Calculated properties

r2SCAN predicts that a sheet of Bi3Sb3Se3Te5S (remark: doubtful) has a CBM depth below vacuum of 4.20 eV. PET-MAD-S 1.6 (machine-learned potential) gives Au3Cu5Sn8 [P2/m, No. 10] a shear modulus (VRH average) of 27.02 GPa, a Young's modulus (Voigt–Reuss–Hill average) of 73.13 GPa and a Voigt-Reuss-Hill Poisson ratio ν_VRH of 0.353. optB88-vdW predicts that Sn2GeSi [R-3m, No. 166] has a ΔEf of 0.16 eV/atom. PET-OMAD-S (machine-learned potential) predicts that Au3NbSe3S [R3m, No. 160] has a bulk modulus of 37 GPa. r2SCAN gives a neutral Cs interstitial in Cs2CoNiCl6 [P-3m1, No. 164] (pure-element reservoirs, 30-atom supercell) (remark: doubtful: it includes the strain energy of another functional's geometry) a formation energy of 0.00 eV. MACE-MPA-0 (machine-learned potential) gives Se-site As in SnGe2SeTe2 [P3m1, No. 156] (1/4 substitution) (remark: doubtful: it includes the strain energy of another functional's geometry) a substitution energy of 0.75 eV. PBE+D3+SOC predicts that an isolated sheet of Ga2TeSe [P3m1, No. 156] (2 monolayers) has an ionization potential of 4.75 eV. r2SCAN gives Ti3CN2 [P-3m1, No. 164] a density of states within about 0.2 eV of the Fermi energy of 0.379 states/eV per atom. HSE06 predicts that the (11-20) face of 2H-CuAlO2 (7.1 Å slab) has an ionization potential of 5.54 eV. MEAM (force field) gives the (100) face of PtCu [C2/m, No. 12] (6.6 Å slab) a surface formation energy of 1.90 J/m^2. r2SCAN predicts that the (110) face of CsCl-type CsH (10.9 Å slab) has a CBM depth below vacuum of 0.39 eV. r2SCAN+D3(BJ) gives a (100) film of Hf2Pd (about 8 Å thick) a work function of 3.66 eV. SCAN gives the (010) face of SnGeN2 [Ima2, No. 46] (7.7 Å slab) an ionization potential of 4.86 eV. r2SCAN predicts that neutral S on the Pb site in PbSnS2 [Amm2, No. 38] (pure-element reservoirs, 24-atom supercell) has a formation energy of 2.80 eV. PBE gives the (010) face of Hf2Zr3N5 [Immm, No. 71] (4.5 Å slab) (remark: doubtful: it includes the strain energy of another functional's geometry) a surface formation energy of 1.43 J/m^2. LDA predicts that the (0001) face of lonsdaleite (C) [P63/mmc, No. 194] (8.3 Å slab, dangling bonds saturated with H) has an ionization potential of 3.56 eV.